Calculated properties

PET-OMAD-S+D3(BJ) (machine-learned potential) gives a sheet of PbSnI6 [R3] (1 layer) a cleavage energy of 0.4 J m⁻².
rVV10 gives a freestanding sheet of WTe2 [No. 160] (2 ML) a cleavage energy of 0.5 J m⁻².